First-principles data

YTaC2 [R-3m] / r²SCAN / formation energy: -0.63 eV per atom
orthorhombic Ag2ZnBr2Cl2 [Pmn21], (211) slab / r2SCAN+rVV10 (remark: perhaps lowered by a distortion) / surface energy: 0.27 J/m²
V2C [P-31m] / r²SCAN / ratio of the second-greatest to the greatest of the three principal plasma energies: 0.80 / share of sunlight that a flat surface absorbs: 42 % / transmittance of daylight through a film 10 nm thick: 18 % / plasmonic quality −ε1/ε2 at 633 nm: 0.00 / reflectance at 633 nm: 58 % / contrast of the reflectance between polarisations at 633 nm: 2 points
tetragonal Fe8Zn [I4/mmm] / Meep, on r2SCAN / wire-grid extinction ratio at 193 nm: 10.8 dB / wire-grid transmittance at 193 nm: 23 %